one K atom on free-standing pristine monolayer 1H-WSe2, where it lands | r2SCAN+rVV10 (remark: this method missed its lab check) | d_⊥ from the sheet mid-plane 4.20 angstrom
single Ru adatom on a free-standing pristine 1H-WSe2 monolayer, at its landing site | r2SCAN+rVV10 (remark: this method missed its lab check) | d_⊥ from the sheet mid-plane 2.79 angstrom
one Mn atom on free-standing monolayer h-BN with a six-atom hole (one ring), where it lands | r2SCAN+rVV10 (remark: this method missed its lab check) | d_⊥ from the sheet mid-plane 0.00 angstrom
one Zr atom on free-standing pristine monolayer 1T-ZrS2, where it lands | r2SCAN+rVV10 (remark: this method missed its lab check) | d_⊥ from the sheet mid-plane 2.47 angstrom